{"formula": "cubic BaLa₂O₄", "sg": "Fd3̄m", "xc": "HSE06", "calculated energy gap [eV]": 4.9}
{"formula": "monoclinic AgO₃Sb", "sg": "C2/m", "xc": "evGW0@r²SCAN", "calculated energy gap [eV]": 1.9, "experimental value": "AgO3Sb (phase not stated): band gap 2.4 eV"}
{"formula": "RbNa2Sc3S6", "sg": "Cm", "xc": "HSE06", "calculated energy gap [eV]": 2.9}
{"formula": "GeTe2", "sg": "P21/c", "case": "at 3 GPa", "xc": "HSE06+D3(BJ)", "calculated energy gap [eV]": 0.0, "experimental value": "GeTe2 (phase not stated): optical gap 0.84 eV (film, annealed at 80 °C, partly crystallised, Tauc plot)"}
{"formula": "monoclinic Cd₃Se₃TeZn", "sg": "Cm", "case": "under an applied pressure of 3 GPa", "xc": "r²SCAN0", "calculated energy gap [eV]": 2.4}
{"formula": "trigonal AlGa₂Ni₂", "sg": "P3̄m1", "case": "under biaxial strain of +0.5% in the (0001) plane", "xc": "optB86b-vdW", "calculated energy gap [eV]": 0.0}
{"formula": "tetragonal B₂Eu", "sg": "I4/mmm", "xc": "HSE06", "remark": "not the ground state", "calculated energy gap [eV]": 0.0}
{"formula": "rhombohedral Sc₄Te₃", "sg": "R3̄m", "xc": "vdW-DF2", "calculated energy gap [eV]": 0.0}